CaPd<sub>4</sub>Au<sub>8</sub> (I4/mmm) was studied in r²SCAN, where its stiffness matrix element C<sub>11</sub> equals 210 GPa, its stiffness matrix element C<sub>12</sub> equals 84.7 GPa, its stiffness matrix element C<sub>13</sub> equals 105 GPa, its stiffness matrix element C<sub>33</sub> equals 144 GPa, its stiffness matrix element C<sub>44</sub> equals 37.9 GPa and its stiffness matrix element C<sub>66</sub> equals 14.7 GPa.